Calculated properties

crystal; symmetry; system; theory; remark; result
single interstitial Ru atom in a-Y2O3; -; q = -1, EF = Eg/2 above the VBM, average of the lowest-energy sites of all cells; PBEsol on r2SCAN geometries; "not checked against measurements; a learned potential made the glass; charge or spin leaves the guest in some cells; the glass settled further in some cells"; "E_sol (ref. bulk Ru) 4.88 eV; formation energy with μ_Ru set to the energy of an isolated Ru atom -2.89 eV"
single interstitial Rh atom in a-Al2SiO5; -; q = +1, EF = Eg/2 above the VBM, average of the lowest-energy sites of all cells; DD-PBE0 on r2SCAN geometries; "not checked against measurements; a learned potential made the glass"; formation energy with μ_Rh set to the energy of an isolated Rh atom -2.51 eV
MoP; P-6m2; Os_Mo, rich limits from the elemental reference phases or the onset of spontaneous vacancy formation, neglecting secondary compound phases; optB86b-vdW on r2SCAN geometries; not checked against measurements; "heat of solution of bulk osmium at the Mo-rich limit 1.55 eV; heat of solution of bulk osmium at the P-rich limit 0.18 eV"
single interstitial Ta atom in a-Si2N2O; -; q = +2, EF = Eg/2 above the VBM, average of the lowest-energy sites of all cells; DD-PBE0 on r2SCAN geometries; "not checked against measurements; a learned potential made the glass; the guest binds to a flaw of the glass in some cells"; formation energy with μ_Ta set to the energy of an isolated Ta atom -4.83 eV
rhodium interstitial in amorphous SiBCN with 8% hydrogen; -; total cell charge 0, mean over cells of the lowest-energy site; PBEsol on r2SCAN geometries; "not checked against measurements; the glass is a bond-switching model; the guest binds to a flaw of the glass in some cells; the glass settled further in some cells; charge or spin leaves the guest in some cells"; "E_sol (ref. bulk Rh) 0.68 eV; formation energy with μ_Rh set to the energy of an isolated Rh atom -5.99 eV"
Mo3Si; Pm-3n; Pt_Si; r2SCAN; not checked against measurements; dissolution energy of Pt with elemental bulk Pt and Si as reference states 0.85 eV
Ni3Si; Pm-3m; interstitial Au; r2SCAN; "not checked against measurements; it pushes an atom of Ni off its site"; dissolution energy of Au, referenced to bulk Au 4.89 eV
NiSi; Pnma; interstitial Sb; PBEsol on r2SCAN geometries; "not checked against measurements; it pushes an atom of Si off its site"; dissolution energy of Sb, referenced to bulk Sb 4.58 eV
RhSi; Pnma; Ga_i; optB86b-vdW on r2SCAN geometries; "not checked against measurements; it pushes an atom of Si off its site"; dissolution energy of Ga, referenced to bulk Ga 2.36 eV
OsAl; Pm-3m; Ru on Os's site, rich limits set by the pure elements or spontaneous vacancies, ignoring other compounds; PBEsol on r2SCAN geometries; not checked against measurements; "heat of solution of bulk ruthenium at the Os-rich limit -0.54 eV; heat of solution of bulk ruthenium at the Al-rich limit -1.24 eV"
CMo; P-6m2; Be_C, rich limits from the elemental reference phases or the onset of spontaneous vacancy formation, neglecting secondary compound phases; PBEsol on r2SCAN geometries; not checked against measurements; "heat of solution of bulk beryllium at the Mo-rich limit 2.68 eV; heat of solution of bulk beryllium at the C-rich limit 3.13 eV"
single interstitial Co atom in a-Hf2Si2O5N2; -; q = -1, EF = Eg/2 above the VBM, average of the lowest-energy sites of all cells; PBEsol on r2SCAN geometries; "not checked against measurements; a learned potential made the glass"; "E_sol (ref. bulk Co) 2.59 eV; formation energy with μ_Co set to the energy of an isolated Co atom -3.23 eV"
single interstitial Pt atom in a-W64B20N16; -; starting positions at the largest voids, after relaxation, mean over sites; PBEsol on r2SCAN geometries; "not checked against measurements; a learned potential made the glass"; E_sol (ref. bulk Pt) 0.25 eV
CMo2; Pbcn; Sb_C; PBEsol on r2SCAN geometries; not checked against measurements; solution energy of Sb relative to bulk Sb and diamond 7.22 eV
an extra Ni atom in amorphous Hf2Si2O5N2; -; charge +2, Fermi level at mid-gap, mean over cells' lowest sites; HSE06 on r2SCAN geometries; "not checked against measurements; a learned potential made the glass"; formation energy with μ_Ni set to the energy of an isolated Ni atom -2.89 eV
Ta; P42/mnm; Li_i; optB86b-vdW on r2SCAN geometries; not checked against measurements; dissolution energy of Li, referenced to bulk Li 2.99 eV
NbSi2; P6222; Ta on Nb's site, rich limits set by the pure elements or spontaneous vacancies, ignoring other compounds; PBEsol on r2SCAN geometries; not checked against measurements; "heat of solution of bulk tantalum at the Nb-rich limit 0.22 eV; heat of solution of bulk tantalum at the Si-rich limit -1.76 eV"
CW2; P-31m; Cl_i, most favorable position, Cl surrounded by 8 C and 6 W atoms, supplied by HCl decomposition with H2 evolution; r2SCAN; not checked against measurements; "solution energy without ZPE correction 6.25 eV; ZPE-corrected solution energy 6.25 eV"
NZr; Fm-3m; K_Zr; r2SCAN; not checked against measurements; dissolution energy of K with elemental bulk K and Zr as reference states 4.22 eV
CHf; Fm-3m; Sb_Hf, rich limits from the elemental reference phases or the onset of spontaneous vacancy formation, neglecting secondary compound phases; PBEsol on r2SCAN geometries; not checked against measurements; "heat of solution of bulk antimony at the Hf-rich limit 5.91 eV; heat of solution of bulk antimony at the C-rich limit 4.69 eV"
NTa; P-62m; Na_Ta, lowest of the nonequivalent sites, elemental-reference or zero-vacancy-energy bounds for the rich limits, equilibrium with other compounds disregarded; optB86b-vdW on r2SCAN geometries; "not checked against measurements; may not be converged with the cell's size"; "heat of solution of bulk sodium at the Ta-rich limit 2.01 eV; heat of solution of bulk sodium at the N-rich limit -0.67 eV"
vitreous Sc2O3; -; one Ne atom, energetically preferred site in one glass model, centered 2.06 Å from the nearest atom of the unperturbed network, closest approach Ne–O at 2.33 Å; r2SCAN+rVV10; "not checked against measurements; a learned potential made the glass"; "gas insertion energy E_ins (w.r.t. the free gas, negative for binding) 1.05 eV; zero-point energy correction to the solution energy 0.04 eV"
amorphous As2Se3; -; one NO molecule, at one cell's lowest site, centred 2.9 Å from the nearest atom of the undisturbed glass, closest contact N to Se 2.86 Å; r2SCAN+rVV10; "not checked against measurements; a learned potential made the glass; the search can miss sites where the gas takes an electron or reacts"; "gas insertion energy E_ins (w.r.t. the free gas, negative for binding) -0.32 eV; zero-point energy correction to the solution energy 0.02 eV"
N3Nb4; I4/mmm; Fe_Nb, lowest of the nonequivalent sites, elemental-reference or zero-vacancy-energy bounds for the rich limits, equilibrium with other compounds disregarded; optB86b-vdW on r2SCAN geometries; not checked against measurements; "heat of solution of bulk iron at the Nb-rich limit 2.22 eV; heat of solution of bulk iron at the N-rich limit 0.20 eV"